DFT (PBEsol) predicts that BeAg₂I₃Br (Cm, no. 8) has an average electronic part of the relative permittivity of 4.574 and a long-wavelength refractive index n∞ averaged over polarisation directions of 2.139. N12 predicts that YCuOSe (P4/nmm, no. 129) (10 GPa) has a low-frequency dielectric constant of 15.7. optB88-vdW predicts that intermetallic W₂RuAg (Cmmm, no. 65) has a heat of formation of 0.42 eV atom⁻¹. mBJ predicts that potassium thallium aluminum fluoride (KTl₂AlF₆) (Fm3̄m, no. 225) has a CBM effective mass of 0.63 m_e. hybrid DFT (HSE06) predicts that PtPbSeTe (Amm2) has a DOS near EF (about ±0.4 eV) of 0.401 states/eV per atom. N12-SX predicts that intermetallic NbNiSn (P6₃/mmc, no. 194) has a theoretical band gap of 0.00 eV. SevenNet-0+D3(BJ) (machine-learned potential) gives In2Ga2SeS2Te (Cm) a B0 of 28 GPa. DFT (r2SCAN) gives calcium vanadium oxide (CaVO₂) (R3̄m, no. 166) (remark: not the ground state; without LO-TO splitting) an ω_max(Γ) of 471 cm-1. PET-OMat-S (machine-learned potential) predicts that ScCuAl2 (P4/mmm) has a B0 of 91 GPa. DFT (PBEsol) gives AuIn3As2Te2 (P-4m2) a volume of 30.4 Å³/atom. DFT (PBEsol) gives YAgAs (P63/mmc) (on the lattice of YPdAs) a resistivity ρ at 300 K of 52.0 micro-ohm cm. DFT (PBEsol) predicts that barium magnesium zirconium selenide (BaMgZrSe₄) (P4/nbm, no. 125) (biaxially strained by +2.4% in the (001) plane) has an E_strained − E_unstrained of 5.580 meV per atom and a mean in-plane stress σ∥ (positive = tensile) of 1.153 GPa.